Computed values

DFT (r2SCAN) gives the (001) surface plane of monoclinic Cu5 Pt2 (space group C2/c) (13.6 Å film) an average DOS within approximately ±0.2 eV of the Fermi level of 0.375 states/eV per atom.
PET-MAD-S 1.6 (machine-learned potential) predicts that the (10-10) surface of PtAs (space group P63/mmc) (13.4 Å film) has a surface energy of 0.66 J m⁻².
DFT (PBEsol) gives monoclinic Sc5 Te8 (space group C2/m) an average DOS within approximately ±0.4 eV of the Fermi level of 0.272 states/eV per atom.
DFT (PBEsol) predicts that monoclinic Ga1 Ni3 Pt4 (space group C2/m) has a lattice parameter a of 5.436 angstrom, a unit cell dimension b of 5.436 angstrom and a unit cell dimension c of 7.638 angstrom.
DFT (PBEsol) gives the (001) surface plane of orthorhombic Cr1 Hf2 N3 (space group Immm) (9.2 Å film) a net magnetic moment μ of 0.48 Bohr magnetons per atom.
DFT (r2SCAN) gives a Ca substitutional on Sr in monoclinic Ag1 Au1 O4 Sr2 (space group C2/m) (1 in 6) an energy of substitution of -0.15 eV.
DFT (r2SCAN) gives Br substituting for Se in Sc2SeS (space group P63/mmc) (1 in 8) an energy of substitution of 1.33 eV.
DFT (r2SCAN) predicts that orthorhombic Ag1 Bi1 Ni5 Pd1 (space group Amm2) has a D_calc of 11.00 g/cm3, an average nearest-neighbor distance ⟨dNN⟩ of 2.587 angstrom, a lattice parameter a of 3.822 angstrom, a unit cell dimension b of 7.405 angstrom, a unit cell dimension c of 7.645 angstrom and a mean interatomic distance between palladium and its 12 nearest neighbouring atoms of 2.694 angstrom.
PBE0 gives a Sb substitutional on Mn in cubic F6 In2 Mn1 Zn1 (space group Fm-3m) (1 in 4) (remark: doubtful: the moment doesn't fit the electron count, so bands are partly filled on this k-mesh) a theoretical widest band gap in the vicinity of the Fermi level of 3.754 eV, a theoretical occupied-unoccupied gap of 0.000 eV, a net magnetic moment of the simulation cell (spin only) of 14.5 μ_B and a largest atomic spin magnetic moment of 4.468 μ_B.
r²SCAN+rVV10 predicts that AuTlBr4 (space group C2/m) has a lattice parameter a of 7.726 angstrom, a unit cell dimension b of 12.86 angstrom, a unit cell dimension c of 4.157 angstrom, a D_calc of 6.158 g/cm3, an average nearest-neighbor distance ⟨dNN⟩ of 2.606 angstrom and a β angle of the conventional unit cell of 109.7 °.
PBEsol+D3 predicts that the (010) surface plane of monoclinic ordered HgSe0.2Te0.8 (space group Cm) (4.6 Å film) has a theoretical energy band gap of 1.59 eV.
HSE12s gives neutral antisite Sn on the Pd sublattice in monoclinic Au2 Pd1 Sn2 (space group C2/c) (30-atom cell) an average DOS within approximately ±0.4 eV of the Fermi level of 0.303 states/eV per atom.